optB88-vdW run on Ti2NbRh3(110) surface (P4/mmm, tetragonal), 6.2 Å film finished: work function = 4.47 eV